DFT results

| formula | case | functional | remark | adsorption energy penalty vs. the clean surface (positive = weaker binding) [eV] |
|---|---|---|---|---|
| NO on Mo(110) in the presence of preadsorbed Cp (2.3 × 10¹⁴ cm⁻²) | supercell area of 1.75 nm² | rev-vdW-DF2 | this method missed its lab check on clean surfaces; the clean surface's cell may differ in width | -0.14 |
| HI adsorbed on Ru(0001) already carrying 6.9 CH₃ adsorbates per square nanometre | supercell area of 1.02 nm² | optB88-vdW//rev-vdW-DF2 | the same calculation in rev-vdW-DF2 missed its lab check on clean surfaces; an adsorbed state may be short-lived; it binds differently on the clean surface | 0.49 |
| HI adsorbed on Rh(111) precovered with 9.9 CO per nm² | 1.01 nm² cell | RPBE//rev-vdW-DF2 | the same calculation in rev-vdW-DF2 missed its lab check on clean surfaces; the layer rearranges into a higher form than its reference, and a lower one may exist; an adsorbed state may be short-lived | 0.95 |
| SiH3N(CH3)2 adsorbed on Ni/Si-terminated NiSi(111) precovered with 1.9 Me-amd per nm² | 1.54 nm² cell, Me-amd: N,N'-dimethylacetamidinate | optB88-vdW//rev-vdW-DF2 | the same calculation in rev-vdW-DF2 missed its lab check on clean surfaces; the layer rearranges into a higher form than its reference, and a lower one may exist; an adsorbed state may be short-lived; it may split as it lands; the search may have missed a lower arrangement of the layer; the clean surface's cell may differ in width; it binds differently on the clean surface | 0.30 |
| H2 adsorbed on Al/Co-terminated CoAl(110) precovered with 7.7 CH3 per nm² | 0.91 nm² cell | rev-vdW-DF2 | this method missed its lab check on clean surfaces; it may split as it lands; an adsorbed state may be short-lived | -0.03 |
| SiH₂Cl on the Si-terminated (112) surface of tetragonal MoSi₂ bearing 2.4 (CH₃)₃CN species per nm² | supercell area of 1.65 nm² | RPBE//rev-vdW-DF2 | the same calculation in rev-vdW-DF2 missed its lab check on clean surfaces; an adsorbed state may be short-lived; the clean surface's cell may differ in width | 0.80 |
| SiH3N(CH3)2 adsorbed on Si-terminated C54-TiSi2(111) precovered with 3.9 (Cp) per nm² | 1.82 nm² cell | r²SCAN+rVV10//rev-vdW-DF2 | the same calculation in rev-vdW-DF2 missed its lab check on clean surfaces; it may split as it lands; an adsorbed state may be short-lived; the layer has a lower arrangement that the search missed; the clean surface's cell may differ in width; it binds differently on the clean surface | 0.67 |
| SiH₃N(CH₃)₂ adsorbed on Si-terminated IrSi(011) (axes b < a < c) precovered with 5.1 F per nm² | supercell area of 1.57 nm² | r²SCAN+rVV10//rev-vdW-DF2 | the same calculation in rev-vdW-DF2 missed its lab check on clean surfaces; it may split as it lands; a pose with a barely broken bond is lower; an adsorbed state may be short-lived | 0.46 |
| O-precovered Ir(211) (9.1 O per nm²) with adsorbed O₂ | supercell area of 1.09 nm² | optB88-vdW//rev-vdW-DF2 | the same calculation in rev-vdW-DF2 missed its lab check on clean surfaces; the layer rearranges into a higher form than its reference, and a lower one may exist; it may split as it lands; the layer has a lower arrangement that the search missed; the search may have missed a lower arrangement of the layer | 1.50 |
| SiH3N(CH3)2 adsorbed on Si-terminated TaSi2(10-12) precovered with 7.9 CH3O per nm² | 1.53 nm² cell | RPBE//rev-vdW-DF2 | the same calculation in rev-vdW-DF2 missed its lab check on clean surfaces; the surface itself rearranges; the layer rearranges into a lower form than its reference; an adsorbed state may be short-lived; it may split as it lands; the layer has a lower arrangement that the search missed; the search may have missed a lower arrangement of the layer; may include a further rebuilding of the surface; it binds differently on the clean surface | 0.68 |